First-principles data

crystal & case & method & remark & Cl–Ta bond length [Å] & Cl–Ti bond length to the surface [Å] & height h above the top non-H atom of the adsorbate-free slab [Å] \\
\hline
clean TiN(100) & Cl atom (in Cl4Ta; bonded to Ta, and to Ti of the surface; one of 4 alike) of the adsorbed product of the step TaCl5 → TaCl4* + Cl*, θ = 0.86 nm⁻² & r2SCAN+rVV10 & the product may have lower forms & 2.41 & 2.53 & 2.5 \\